First-principles data

LAK on r2SCAN geometries gives an In atom (bonded to 6 O; 2.70 Å from the defect) at interstitial H (charge +1; as a hydroxyl; nearest metals Ga at 2.3 Å, Zn at 2.5 Å, Ga at 2.7 Å, In at 2.7 Å and Ga at 3.0 Å) in amorphous In-Ga-Zn oxide (In:Ga:Zn = 3:2:1) (remark: such values missed their lab check, which had only other elements; a learned potential made the glass) a ¹¹⁵In NMR quadrupolar coupling parameter C_Q of -293 MHz.
HSE06 on r2SCAN geometries predicts that an In atom (bonded to 4 O; 2.76 Å from the defect) at interstitial H (charge -1; as H on metal; nearest metals In at 1.8 Å, Zn at 2.4 Å, Zn at 2.5 Å, In at 2.8 Å and Zn at 3.0 Å) in amorphous In-Ga-Zn oxide (In:Ga:Zn = 2:1:3) (remark: such values missed their lab check, which had only other elements; a learned potential made the glass; usually not the lowest form at this charge) has a ¹¹⁵In NMR quadrupolar coupling parameter C_Q of 296 MHz.